First-principles data

Crystal; Symmetry; Theory; Energy of formation [eV per atom]
tetragonal O4 V1 Y1; I41/amd; r²SCAN+rVV10; -3.33